DFT results

* K4Re2OCl10 (I4/mmm): DFT-HSE06 calculated direct gap Eg^dir 2.67 eV